Simulation summary

| compound | space group | method | calculated Kane energy E_P of the lowest direct interband transition [eV] |
|---|---|---|---|
| YCuMgS3 | Cmcm | DFT-r2SCAN | 0.10 |